Computed values

At the PBEsol+DMFT level, Co₇PtNi₂ in P3m1 shows a maximum dynamically screened moment of a d shell in the paramagnetic state of 1.061 μ_B, a maximum instantaneous local moment of a d shell of 1.711 μ_B and a QP mass enhancement of 2.441.
According to r²SCAN+D3(BJ), Nb3Mo2Ru5 in P4/mmm has a mean atomic volume of 15.2 A^3/atom.
According to r2SCAN, Nb₃Ru₄Al in R-3m has a lowest zone-center optical phonon frequency (negative if imaginary) of 93.98 cm^-1.
At the HSE06@PBE level, K3Cl2Br in P-3m1 shows a theoretical minimum direct band gap of 5.810 eV.
At the PBEsol level, Sc₂Ag₂Cu₂MgIn in P-4m2 (on the lattice of Sc2Ag2Cu2InGa) shows a DOS within ~0.2 eV of E_F of 0.525 states/eV per atom, a G_H of 41.85 GPa, an aggregate Young's modulus Y (VRH) of 111.9 GPa, a c11 of 189.7 GPa, a c12 of 51.73 GPa and a c13 of 101.5 GPa.
At the PBEsol level, Hf₂CoCu₃Al₂ in P3m1 shows a lowest zone-center optical phonon frequency (negative if imaginary) of 99.86 cm^-1.
At the PBEsol level, Pd2AgCu2In in P-6m2 (at 16 GPa) shows a DOS within ~0.2 eV of E_F of 0.343 states/eV per atom.
At the HSE06 level, Cd₃GeO₄ in P1 (on the lattice of Hg3GeO4) shows a theoretical E_g of 2.17 eV.
According to r2SCAN, PdPt₃Se₈ in R-3 (+0.8% biaxial strain in the (0001) plane) has a DOS within ~0.4 eV of E_F of 0.616 states/eV per atom, a strain energy E_s of 1.168 meV/atom and a mean in-plane stress σ_∥ (positive = tensile) of 1.139 GPa.
At the r2SCAN level, MgGa₂HfO₆ in R3 shows a mean atomic volume of 10.5 A^3/atom.
At the PET-OMat-S (machine-learned potential) level, Hg2Zn2SeTe3 in P3m1 shows a G_H of 16.69 GPa, an aggregate Young's modulus Y (VRH) of 43.84 GPa, a c11 of 62.23 GPa, a c12 of 31.86 GPa, a c13 of 21.73 GPa and a c33 of 77.87 GPa.
At the PBEsol level, FeNi2Au in R-3m (+1.5% biaxial strain in the (0001) plane) shows a mean atomic volume of 12.8 A^3/atom.
According to LAK, RbMgBiCl₆ in P312 (at 3 GPa) has a median energy of optical transitions of 9.436 eV.
At the optB88-vdW level, BaAu₃Ge in I4mm shows a theoretical E_g of 0.00 eV.
According to MACE-MPA-0 (machine-learned potential), gold monosulfide in Fm-3m (remark: doubtful: it includes the strain energy of another functional's geometry) has a structural energy difference relative to the P21/c form of 178.0 meV/atom.
At the r2SCAN level, ordered Mg₀.₅Zn₀.₅Se in Aem2 shows a hole effective mass (harmonic mean over directions) of 0.418 m₀ and a total energy with respect to the I-42d-ordered phase of -0.041 meV/atom.
According to r²SCAN+rVV10, La₄PtZn₂Pd in Pmm2 has a ΔH_f of -0.64 eV atom⁻¹.
At the HSE06 level, NpNi₂Si₂ in I4/mmm shows a net spin moment of 0.04 Bohr magnetons per atom.
At the HSE06+D3 level, C₃H₃N₇S₃ in P-1 (at 1.5 GPa) shows a d_max from H to its first coordination shell of 1.091 angstrom and a ΔV/V_0 of -10.62 %.
According to PET-OMat-S (machine-learned potential), Hf5Ag3 in P4/mmm has a G_H of 45.70 GPa, an aggregate Young's modulus Y (VRH) of 120.2 GPa, a c11 of 162.8 GPa, a c12 of 65.91 GPa, a c13 of 90.50 GPa and a c33 of 158.2 GPa.
According to SCAN, HfSTe in P3m1 has a DOS within ~0.2 eV of E_F of 0.140 states/eV per atom.
At the r2SCAN level, MoWCoNi₂Si₄ in C2 (at 16 GPa) shows a lattice parameter a of 6.537 angstrom, a length of lattice vector b of 11.89 angstrom, a cell length c of 6.541 angstrom, a mass density of 8.101 g/cc, an average nearest-neighbor distance ⟨d_NN⟩ of 2.274 angstrom and a shortest Co–neighbor distance in the first coordination shell of 2.226 angstrom.
According to CAM-B3LYP, Tl₂LiAgBr₂Cl₂ in Pmm2 has a theoretical minimum direct band gap of 6.372 eV and a median energy of optical transitions of 10.37 eV.
According to r2SCAN, Sc₃Co₂Al₄ in P-6 (no spin) has a DOS within ~0.2 eV of E_F of 0.623 states/eV per atom and an energy relative to the ferromagnetically initialized state of 89.02 meV per Co atom.